DFT results

| Compound | Case | Functional | Remark | Result |
|---|---|---|---|---|
| Mg-doped polar orthorhombic Hf0.5Zr0.5O2 (Pca2₁) with Mg on 6.25% of cation sites and charge-compensating vacancies on 3.12% of O sites | coherent with the (111) plane of the polar phase at 0% biaxial strain, in its own most stable orientation, one SQS supercell (Hf15Zr15Mg2O62) | r2SCAN+rVV10 | - | V per cation 33.44 Å³; half the trace of the in-plane stress tensor (tensile positive) 0.0 GPa |
| polar Pca2₁ Hf0.5Zr0.5O2 with anion-site N at 3.12% and charge-compensating O vacancies at 1.56% of the O sites | uniform cation-plane-crossing switching path through Pbcm (oxygen crosses), (001) film, ε_biax = -2%, one quasirandom Hf16Zr16O61N2 cell | r2SCAN+rVV10 | - | volume per cation at the transition state 32.61 Å³; computed electronic band gap (at the transition state) 3.31 eV |
| Hf0.5Zr0.5O2:(Sc,Cl) in the polar Pca2₁ phase, 6.25% cation-site Sc and 3.12% anion-site Cl | fully relaxed Hf15Zr15Sc2O62Cl2 supercell, one special quasi-random structure | r2SCAN+rVV10 | - | V per cation 33.99 Å³; avg. polar displacement of anions vs. ideal fluorite lattice sites 0.299 Å |
| Ba-doped polar orthorhombic Hf0.5Zr0.5O2 (Pca2₁) with Ba on 3.12% of cation sites and charge-compensating vacancies on 1.56% of O sites | coherent with the (111) plane of the polar phase at +3% biaxial strain, in its own most stable orientation, one SQS supercell (Zr16Hf15BaO63) | r2SCAN+rVV10 | - | V per cation 34.99 Å³; half the trace of the in-plane stress tensor (tensile positive) 8.2 GPa |
| wurtzite AlN with 4.17% B and 4.17% Lu on the cation sublattice | zero stress, single Al44B2Lu2N48 SQS, homogeneous polarization switching via the nonpolar h-BN-like phase | r2SCAN+rVV10 | - | volume per cation at the transition state 19.68 Å³; c/a ratio at the transition state 1.292; computed electronic band gap (at the transition state) 3.38 eV |
| wurtzite Al0.75Sc0.25N with 4.17% Zn and 4.17% Si on the cation sublattice | zero stress, single Al32Sc12Si2Zn2N48 SQS, homogeneous polarization switching via the nonpolar h-BN-like phase | r2SCAN+rVV10 | - | volume per cation at the transition state 21.34 Å³; c/a ratio at the transition state 1.285; computed electronic band gap (at the transition state) 2.36 eV |
| wurtzite GaN with Mg on 8.33% of the cation sites and Ti on 8.33% of the cation sites | (0001) film at +2% biaxial strain, one quasi-random Ga40Mg4Ti4N48 cell, uniform polarization reversal through the layered hexagonal structure | r2SCAN+rVV10 | - | volume per cation at the transition state 21.97 Å³; c/a ratio at the transition state 1.453; computed electronic band gap (at the transition state) 1.83 eV |
| wurtzite AlN with Zn on 16.7% of the cation sites and Si on 16.7% of the cation sites | (0001) film at +3% biaxial strain, one quasi-random Al32Zn8Si8N48 cell, lowest unconstrained path found for polarization reversal in 48 formula units | r2SCAN+rVV10 | - | volume per cation at the transition state 21.80 Å³; c/a ratio at the transition state 1.550; computed electronic band gap (at the transition state) 2.63 eV |
| Al,V co-doped antipolar orthorhombic Pbca HfO2 with 9.38% Al and 9.38% V on the cation sites | fully relaxed Hf26Al3V3O64 supercell, one special quasi-random structure | r2SCAN+rVV10 | - | V per cation 32.13 Å³ |
| Ca-doped polar orthorhombic Hf0.75Zr0.25O2 (Pca2₁) with Ca on 6.25% of cation sites and charge-compensating vacancies on 3.12% of O sites | fully relaxed Hf23Zr7Ca2O62 supercell, one special quasi-random structure | r2SCAN+rVV10 | - | V per cation 33.63 Å³; avg. polar displacement of anions vs. ideal fluorite lattice sites 0.267 Å |
| Mg-doped polar orthorhombic ZrO2 (Pca2₁) with Mg on 6.25% of cation sites and charge-compensating vacancies on 3.12% of O sites | ε = 0% (biaxial), (001) film, Zr30Mg2O62 SQS supercell, uniform P reversal, spacer and polar layers trading places | r2SCAN+rVV10 | the polar phase is strongly distorted | volume per cation at the transition state 33.79 Å³; computed electronic band gap (at the transition state) 4.14 eV |
| Be-doped polar orthorhombic Hf0.5Zr0.5O2 (Pca2₁) with Be on 3.12% of cation sites and charge-compensating vacancies on 1.56% of O sites | (001) film, 0% biaxial strain, one Zr16Hf15BeO63 SQS, lowest-barrier unconstrained switching path found, 32 f.u. | r2SCAN+rVV10 | - | volume per cation at the transition state 33.56 Å³; computed electronic band gap (at the transition state) 4.40 eV |
| polar orthorhombic (Pca21) Hf0.5Zr0.5O2 with Y on 6.25% of the cation sites and Ta on 6.25% of the cation sites | (001) film at +2% biaxial strain, one quasi-random Hf14Zr14Y2Ta2O64 cell, uniform polarization reversal with oxygen crossing the cation planes, through Pbcm | r2SCAN+rVV10 | - | volume per cation at the transition state 33.45 Å³; computed electronic band gap (at the transition state) 3.88 eV |
| HfO2 (polar orthorhombic, No. 29) doped with Al and P on 3.12% and 3.12% of the cation sites respectively | zero external stress, single Hf30AlPO64 SQS cell, lowest-lying free (unconstrained) switching path found, 32-f.u. cell | r2SCAN+rVV10 | a more distorted form of the stress-free polar phase is lower | volume per cation at the transition state 33.22 Å³; computed electronic band gap (at the transition state) 4.90 eV |
| Hf0.5Zr0.5O2 (polar orthorhombic, No. 29) doped with Ba and W on 6.25% and 6.25% of the cation sites respectively | zero external stress, single Hf14Zr14Ba2W2O64 SQS cell, concerted ferroelectric switching by O migration across the cation layers via Pbcm | r2SCAN+rVV10 | - | volume per cation at the transition state 33.83 Å³; computed electronic band gap (at the transition state) 2.63 eV |
| Mg/V co-substituted AlN in the layered hexagonal phase, kept flat, with cation-site fractions of 25% and 12.5%, respectively | fully relaxed Al30Mg12V6N48 supercell, one special quasi-random structure | r2SCAN+rVV10 | - | V per cation 20.42 Å³; c/a ratio 1.244 |